MgLa₂MoO₆ [C2/m], Mg-site Au (AuMg), 1 out of 4 by r2SCAN => average DOS within approximately ±0.4 eV of the Fermi level 0.199 states/eV per atom, spin polarisation in the vicinity of the Fermi level 99.82 %, net spin magnetic moment per cell 7 μB, highest spin moment of any atom 1.010 μB
Ir₃Si [I4/mcm] by LDA (VWN) => average DOS within approximately ±0.4 eV of the Fermi level 0.610 states/eV per atom
HfZr₅P₆ [C2/m], Zr-site Ti (TiZr) (site 3 of 3), 1 out of 15 by HISS => average DOS within approximately ±0.4 eV of the Fermi level 0.419 states/eV per atom
Co₅Ag₂Cu [P3m1], Ag-site Au (AuAg) (next to 6 Ag and 6 Co), 12.5% Au doping by PBEsol => average DOS within approximately ±0.4 eV of the Fermi level 0.878 states/eV per atom, spin polarisation in the vicinity of the Fermi level -60.54 %, net spin magnetic moment per cell 32.85 μB, highest spin moment of any atom 1.761 μB